First-principles data

Calculations on S at a vacancy trap on the Ti sublattice of titanium disilicide [Fddd] with r2SCAN (remark: not checked against measurements; the lowest interstitial has a host atom off its site, which may take a high barrier to reach) yield a log₁₀(N_vac/N_host) for a trapped S fraction of 0.5 at T = 800 °C of -10.8.

With r2SCAN+rVV10 on rescaled r2SCAN geometries, we obtain for S at a vacancy trap on the C sublattice of dimolybdenum carbide [Pbcn] (remark: not checked against measurements; the lowest interstitial has a host atom off its site, which may take a high barrier to reach; in the undisturbed crystal it would dissolve less, bind to vacancies more strongly and perhaps move faster) a log₁₀(N_vac/N_host) for a trapped S fraction of 0.5 at T = 100 °C of -27.6, a log₁₀(N_vac/N_host) for a trapped S fraction of 0.5 at T = 400 °C of -15.2 and a log₁₀(N_vac/N_host) for a trapped S fraction of 0.5 at T = 800 °C of -9.4.